crystal & symmetry & theory & result \\
\hline
cubic ScPt2Sn & Fm-3m, No. 225 & r2SCAN & crystal density 12.98 g/cm3; signed distance to the hull of all other phases (positive above) 97 meV atom⁻¹; cohesive energy per atom 5.59 eV per atom; density of states at the Fermi level 0.47 per eV per atom \\
monoclinic NbV7Te8 & C2/m, No. 12 & r²SCAN+rVV10 & crystal density 6.71 g/cm3; signed distance to the hull of all other phases (positive above) 44 meV atom⁻¹; cohesive energy per atom 4.41 eV per atom \\